Calculated properties

formula & space group & case & method & remark & result \\
\hline
chalcopyrite MgSiP2 & I-42d & neutral P vacancy, 32-atom cell, from the pure elements & PET-OMat-S (machine-learned potential) & - & defect formation enthalpy ΔH$_f$ 2.75 eV \\
Au3In & Pmmn & (100) surface, 7.1 Å film & PBEsol & - & E$_{surf}$ 0.85 J/m² \\
SnGeSe2 & Pmc21 & under -0.5% of biaxial strain in the (001) plane (on the ordered crystal's own axes) & rev-vdW-DF2 & - & lattice parameter a 4.012 angstrom; lattice parameter b 4.423 angstrom; unit-cell edge length c 11.36 angstrom \\
MgSb$_2$(001) surface & P2$_1$/m, no. 11 & 8.4 Å film & PBE & - & WF 3.67 eV \\
3R-MoS2 & R3m & sheet, 1 layer & rev-vdW-DF2 & doubtful & orientationally averaged effective hole mass (harmonic average) 0.570 mₑ \\
ordered Na$_{0.75}$Li$_{0.25}$S(11$\bar{2}$0) surface & P$\bar{6}$m2, no. 187 & 6.5 Å film & PBE+D3(BJ) & - & CBM depth below vacuum 2.91 eV \\
GeC$_7$ & P$\bar{4}$3m, no. 215 & neutral carbon on the germanium site (C$_\text{Ge}$), 64-atom cell & HSE06@PBE & - & calculated width of the largest electronic gap close to E$_F$ 3.621 eV; calculated gap between the highest occupied and lowest unoccupied levels 3.621 eV \\
ordered Zr$_{0.5}$Ti$_{0.5}$S(110) surface & P4mm, no. 99 & 7.4 Å film & LDA & - & WF 3.54 eV \\